Simulation summary

Q: What does r²SCAN+U give for Sn3Co3Li4Sb2O16 (Cm, no. 8)?
A: The site magnetic moment (max.) is 2.58 μ_B, the μ0M is 0.00 T and the min(E_non-FM) − EFM is -3 meV per magnetic atom.

Q: What does DFT (r2SCAN) give for Hf3ScN4 (Pm-3m, no. 221)?
A: The electrical resistivity at 300 K is 12.2 uOhm cm.

Q: What does DFT (r2SCAN) give for the (210) NiAs2O4 surface (P4_2/mbc, no. 135) (remark: may be polar)?
A: The E_surf is 0.51 J/m².

Task: estimate the DFT (r2SCAN) result for CdTi2O5 (Cmcm).
Answer: atomic volume 12.4 Å³/atom